Simulation summary

orthorhombic ordered Sn0.25Si0.75O2 (Cmmm, No. 65) was studied in r2SCAN, where its elastic Debye temperature equals 928.1 K.
MgCdZnS3 (P63mc) was studied in PBEsol, where its elastic Debye temperature equals 281.9 K.
Within PBEsol, orthorhombic CuRuZr4 (Cmmm, No. 65) is found to have an elastic Debye temperature of 330.8 K.
rhombohedral In2SbSn (R3m, No. 160) was studied in PBEsol, where its elastic Debye temperature equals 135.5 K.
Within PBEsol0+SOC, monoclinic AgLiO4ThTl2 (Cm, No. 8) is found to have an elastic Debye temperature of 177.2 K.
orthorhombic Ag3Ru3W2 (Amm2, No. 38) was studied in PBEsol, where its elastic Debye temperature equals 351.0 K.
Within PBEsol, AuGaS2 (P42/m) is found to have an elastic Debye temperature of 117.0 K.
orthorhombic Ge3N2O3 (Cmcm, No. 63) was studied in r2SCAN, where its elastic Debye temperature equals 582.4 K.
Within PBEsol, tetragonal CdKLiTe2 (I-4m2, No. 119) is found to have an elastic Debye temperature of 144.3 K.
monoclinic B4Nb3W (Cm, No. 8) was studied in PBEsol, where its elastic Debye temperature equals 703.0 K.
orthorhombic BrF2K3 (Immm, No. 71) was studied in HSE06, where its elastic Debye temperature equals 228.8 K.
Within SevenNet-l3i5 (machine-learned potential), rhombohedral CHf2S (R3m, No. 160) is found to have an elastic Debye temperature of 374.0 K.
Sr3CaN2F2 (R-3m) was studied in HSE06, where its elastic Debye temperature equals 386.8 K.
tetragonal CdCsNaS2 (I-4m2, No. 119) was studied in PBEsol, where its elastic Debye temperature equals 193.8 K.
monoclinic InN4Sc2Y (P2/m, No. 10) was studied in PBEsol, where its elastic Debye temperature equals 658.3 K.
Within PBEsol, tetragonal ordered GaP0.25As0.75 (P-4m2, No. 115) is found to have an elastic Debye temperature of 354.1 K.